Simulation summary

trigonal calcium magnesium telluride (Ca2MgTe3) (P-3m1) by SCAN → me* 0.40 m0
Cd3Hg2Se2Te3 (R3m) by BEEF-vdW → average volume per atom 34.9 Å3/atom